{"formula": "NbSi₄C₅", "sg": "#82", "xc": "DFT-HSE06", "formation energy [eV per atom]": 0.01}